DFT results

compound, space group, theory, average spacing between adjacent layers [Å]
tolbachite (cupric chloride), -, PBE+D3(BJ), 5.701
Bi2Sb2Se3S3, Cm, PBE+D3(BJ), 9.259
ordered InTe0.5Se0.25S0.25, Cm, r2SCAN+D3(BJ), 8.601
Sb2SeTe2, Cm, rev-vdW-DF2, 9.933
CdFeBr4, C2/m, rVV10, 6.178
Hf2ZrSe6, C2/m, PBE+D3(BJ), 6.062
W2SSe3, C2/m, r2SCAN+D3(BJ), 6.468
HfPtS2Se2, Pm, r2SCAN+D3(BJ), 5.955
PbGeBr2I2, P2/m, rVV10, 6.619
MoSeTe, Cm, rev-vdW-DF2, 6.828
WMoS4, Cm, PBE+D3(BJ), 6.007
BiSc3SeTe5, Cm, PBE+D3(BJ), 9.982
SbGaSe2Te, C2/m, PBE+D3(BJ), 9.378
SnGeSeTe, P21/m, rev-vdW-DF2, 5.719
ordered Sb2S0.5Se0.5Te2, C2/m, PBE+D3(BJ), 9.708
ordered W0.5Mo0.5O3, Pm, rev-vdW-DF2, 7.086
TiSn2Se6, C2/m, PBE+D3(BJ), 5.790
Ga3Te2Se, Cm, PBE+D3(BJ), 7.220
In4TeSeS2, Cm, PBE+D3(BJ), 8.412
ordered InSe0.5S0.5, Cm, PBE+D3(BJ), 8.168